Relaxed structures from a DFT study of the gas-phase protolysis Ta(CH3)3Cl2 + HI → Ta(CH3)2Cl2I + CH4

They can include metastable forms and fragments. Learned potentials proposed many of the starting structures.

The reactants' complex (3 C, 2 Cl, 10 H, 1 I and 1 Ta atoms, singlet), relaxed in ωB97X-D3(BJ):
17
pbc="F F F"
Ta -0.274 0.315 -0.074
C 1.774 0.926 -0.185
H 1.775 2.032 -0.22
H 2.237 0.559 -1.115
H 2.379 0.598 0.672
C -1.707 1.682 0.736
H -2.152 2.345 -0.019
H -2.508 1.105 1.23
H -1.213 2.295 1.511
C -0.959 -1.587 -0.775
H -2.025 -1.463 -1.043
H -0.414 -1.88 -1.687
H -0.871 -2.39 -0.03
Cl -0.596 1.17 -2.207
Cl 0.023 -0.524 2.088
I 2.662 -2.864 -0.086
H 1.868 -2.32 1.203
